First-principles data

Pb3Ge5 (Pm)
functional: r2SCAN
formation energy: 0.20 eV atom⁻¹

NaLaRu₂O₆ (I4̄2m), +1.6% biaxial strain in the (001) plane
functional: PBE
highest spin moment of any atom: 1.033 Bohr magnetons
E_strained − E_unstrained: 5.138 meV/atom
mean in-plane stress σ_∥ (positive = tensile): 4.305 GPa